Within r2SCAN+rVV10, lithium indium arsenide (Li5In10As) (space group P4/mmm, No. 123) is found to have a ratio of the second-largest to the largest principal plasma energy of 1, a solar absorptance of a flat surface of 20 %, a visible light transmittance of a film 10 nm thick of 14 %, a negative of the ratio of the real to the imaginary part of the permittivity at 532 nm of 1.25, a reflectance (532 nm) of 80 % and an absolute reflectance anisotropy between polarizations at 532 nm of 10 points.
Within r2SCAN, C49 hafnium disilicide (space group Cmcm, No. 63) is found to have a ratio of the second-largest to the largest principal plasma energy of 0.92, a solar absorptance of a flat surface of 46 %, a visible light transmittance of a film 200 nm thick of 0.00 %, a negative of the ratio of the real to the imaginary part of the permittivity at 555 nm of 0.00, a reflectance (555 nm) of 53 % and an absolute reflectance anisotropy between polarizations at 555 nm of 4 points.